Crystal	Space group	Theory	Mass density [g/cm³]	Average nearest-neighbor distance ⟨dNN⟩ [Å]	Cell parameter a [Å]	Unit cell dimension b [Å]	Cell parameter along the c axis [Å]	β angle of the conventional unit cell [deg]
monoclinic Al1 O8 Sc1 Ta2	P2	r2SCAN	7.141	1.928	4.657	5.599	5.010	90.09